Calculated properties

Calculations on the CsKCd2P2 (11-20) surface in P-3m1, No. 164 (4.4 Å thick) with PBEsol yield an ionization potential of 2.41 eV.
With PBEsol, we obtain for the NbFeGe (010) surface in Pnma, No. 62 (3.8 Å thick) an ionization potential of 4.50 eV.